DFT results

With DFT-LDA, we obtain for a two-dimensional structure of Sn3HfS4Se4 (remark: doubtful: it includes the strain energy of another functional's geometry) an energy of mixing from HfSSe and SnSSe as such sheets of 42.05 meV/atom.